Computed values

| formula | space group | functional | result | experimental value |
|---|---|---|---|---|
| Nb3Ir3As4 | R3m | r²SCAN | density 9.92 g/cm³; cohesive energy 5.64 eV/atom | - |
| hexagonal GeSb2Te4 | R-3m | r²SCAN+D4 | density 6.24 g/cm³; energy above competing phases 7 meV/atom | density 6.467 g/cm³ (stable, layered, calculated from lattice parameters) |